Computed values

Ba₂Pt₆AlP [R-3m, #166]; PBEsol; lowest optical phonon at the zone centre (negative if imaginary): 47.34 cm⁻¹
SrCuMnSe₃ [Cmcm, #63], (110) surface, t_film = 11.2 Å; PBEsol; magnetic moment: 0.7 μB per atom
Sc2IrPt [Cmmm]; HISS; density of states within about 0.4 eV of the Fermi level: 0.334 states/eV per atom
LaRh₂CoGa₄ [R-3m, #166], neutral Rhᵢ, 32-site supercell, all Δμ = 0 relative to the elemental phases; HSE06 (remark: doubtful: it includes the strain energy of another functional's geometry); formation energy: 0.3 eV
MgZn₂O₃ [P-3m1, #164], (10-10) surface, t_film = 5.2 Å; r2SCAN; surface energy: 2.4 J/m²
BaSrMgAs₂ [Cmc2₁, #36], (100) surface, t_film = 9.0 Å; PET-MAD-S 1.6 (machine-learned potential); surface energy: 0.9 J/m²
Bi2Ge3O9 [P63/m]; evGW0@r2SCAN; calculated widest gap near the Fermi level: 5.455 eV; calculated gap between filled and empty levels: 5.455 eV
Ca₂Cu₂Sn [C2/c, #15]; PBEsol; volume: 21 Å³ per atom
In3P2As [P63mc], neutral P vacancy (site 1 of 2), 36-atom cell; PBEsol (remark: doubtful); net spin moment of the cell: 0.248 μB; largest spin moment on one atom: 0.025 μB
CsRbOsO4 [I-4, tetragonal], potassium-for-rubidium substitution, on 1 of 4 sublattice sites; HSE06 (remark: doubtful: it includes the strain energy of another functional's geometry); substitution energy: 0.0 eV
tantalum monoarsenide [I4₁md, #109], Pb_Ta, 1 in every 18 substituted; MS0 (remark: doubtful: it includes the strain energy of another functional's geometry); substitution energy: 4.7 eV
BaRuRhP₂ [I-4m2, #119], neutral V_P, 25-atom host supercell; HSE06; density of states within about 0.4 eV of the Fermi level: 0.243 states/eV per atom
CoPt₂ [I4/mmm, #139], (110) surface, t_film = 7.6 Å; PBEsol+DMFT; largest lasting moment of a d shell in the paramagnet: 1.841 μB; largest instantaneous moment of a d shell: 2.008 μB
BaAg2BiAs [P4/nmm], Rb substituting for Ba, 1 in 8; PBEsol (remark: doubtful); substitution energy: 1.7 eV
TiCo₂Al₂ [R3m, #160], Au_Co (next to 6 Al and 6 Co), 1 in every 14 substituted; r2SCAN; density of states within about 0.4 eV of the Fermi level: 0.796 states/eV per atom; spin polarisation near the Fermi level: -24.84 %; net spin moment of the cell: 13.51 μB; largest spin moment on one atom: 1.200 μB
tetraberyllium boride [P4/nmm, #129], (100) surface, t_film = 10.0 Å; r2SCAN; surface energy: 2.1 J/m²